First-principles data

1. pristine Co(0001), surface Co atom (bonded to 9 Co, and to Co of the adsorbate; 0.1 Å below the adsorbate-free surface's top heavy atom; one of 2 alike) beside intact adsorbed CoCp2, adsorbed at a surface density of 1.19 × 10¹⁴ per cm²: r2SCAN ΔSCF on r2SCAN+rVV10 geometries (remark: its lab check passed, but had no case like this; partly dissociated, with a bond stretched by over 18%; its calibration, in a metal, may not carry over; at best metastable, as a reacted form is lower; about the mean of a spin-split line) Co 2p3/2 BE (vs. EF, one-point calibration to experiment) 778.51 eV